Computed values

orthorhombic GeTi2O6 (#21) by PBEsol (remark: doubtful) -> conduction-band effective mass 1.61 m₀
InAl3P4 (R3m), +1.5% biaxial strain in the (10-10) plane, other dimensions held by mBJ (remark: doubtful) -> conduction-band effective mass 0.40 m₀
InAlPAs (R3m), -1% biaxial strain in the (0001) plane by AM05 -> conduction-band effective mass 0.08 m₀
rock-salt cesium iodide, -1.5% biaxial strain in the (001) plane by PBE+D3(BJ)+SOC -> conduction-band effective mass 0.33 m₀; vs experimental value: unstrained CsI (CsCl type, Pm-3m): electron mass 0.96 m_e (polaron mass)
trigonal Zn6HgBeS8 (#156) by LDA -> conduction-band effective mass 0.19 m₀
trigonal PtSnS4 (#156), -0.8% biaxial strain in the (0001) plane by LDA -> conduction-band effective mass 0.52 m₀
tetragonal Ti2SrPbO6 (#123), on the lattice of BaSrTi2O6 by PBE (remark: doubtful) -> conduction-band effective mass 0.66 m₀
GaAl2Sb3 (Cc) by PBEsol (remark: doubtful) -> conduction-band effective mass 0.15 m₀
orthorhombic titanium orthosilicate (TiSiO4) (#65), on the lattice of SnSiO4 by PBEsol -> conduction-band effective mass 0.80 m₀
cubic barium titanate, -1.5% biaxial strain in the (110) plane by PBEsol -> conduction-band effective mass 0.55 m₀; vs experimental value: unstrained BaTiO3 (P4mm): electron mass 6.5 m_e
monoclinic LaAsS3 (#11) by AM05 -> conduction-band effective mass 0.43 m₀
orthorhombic Zr2PbBaO6 (#63) by r2SCAN -> conduction-band effective mass 0.66 m₀
rhombohedral InY2ScO6 (#146) by PBE -> conduction-band effective mass 0.49 m₀
rhombohedral As2Te2S (#160) by PBE+D3(BJ) -> conduction-band effective mass 0.08 m₀
rhombohedral Cu3ScSe3 (#148), at 15 GPa by vdW-DF -> conduction-band effective mass 0.81 m₀
rhombohedral InScY2N4 (#160) by vdW-DF-C09 -> conduction-band effective mass 0.36 m₀
rhombohedral yttrium orthoaluminate (YAlO3) (#160) by PBEsol -> conduction-band effective mass 0.41 m₀
cubic Al4SbAs3 (#215) by r2SCAN -> conduction-band effective mass 0.20 m₀
KLiHI (P4mm), +3% biaxial strain in the (100) plane, other dimensions held by PBE (remark: doubtful) -> conduction-band effective mass 0.62 m₀
hexagonal silica (SiO2) (#180), +2% biaxial strain in the (11-20) plane, other dimensions held by r2SCAN -> conduction-band effective mass 0.52 m₀; vs experimental value: SiO2 (amorphous): electron mass 0.5 m_e (film, tunnelling effective mass, thermally grown thin oxide, Fowler-Nordheim tunnelling)
rhombohedral AlGaO3 (#161), +0.5% biaxial strain in the (0001) plane by PBE -> conduction-band effective mass 0.34 m₀
trigonal Ti2Si3C5 (#156), -0.5% uniaxial strain along [0001] by PBEsol (remark: doubtful) -> conduction-band effective mass 0.90 m₀
rock-salt potassium chloride (#225) by PBEsol -> conduction-band effective mass 0.44 m₀; vs experimental value: electron mass 0.9 m_e (polaron mass, approximate, cyclotron resonance)
monoclinic SnGe3SeTe3 (#8) by LDA (remark: doubtful: the gap is so narrow that the bands may be inverted) -> conduction-band effective mass 0.21 m₀